DFT results

Calculations on cubic CaPt4Sn12 (Im-3, No. 204) with r2SCAN, for the best-conducting or the mean polarisation (remark: above a zero of ε1 at 1.87 eV that is too damped to count) yield a lowest plasmon excitation energy (polarization-averaged or polarized along the best-conducting direction) of 14.31 eV.
Calculations on monoclinic MnCd2In4Pb2 (C2/m, No. 12) (wavelength: 633, thickness: 10) with r2SCAN, for the best-conducting or the mean polarisation yield a lowest plasmon excitation energy (polarization-averaged or polarized along the best-conducting direction) of 11.01 eV.
Calculations on rhombohedral Sc2GeTe (R-3m, No. 166) with r2SCAN, for the best-conducting or the mean polarisation (remark: above a zero of ε1 at 0.47 eV that is too damped to count) yield a lowest plasmon excitation energy (polarization-averaged or polarized along the best-conducting direction) of 16.34 eV.
Calculations on orthorhombic Zr3S4 (Cmmm, No. 65) with r2SCAN, for the best-conducting or the mean polarisation (remark: above a zero of ε1 at 2.62 eV that is too damped to count) yield a lowest plasmon excitation energy (polarization-averaged or polarized along the best-conducting direction) of 20.30 eV.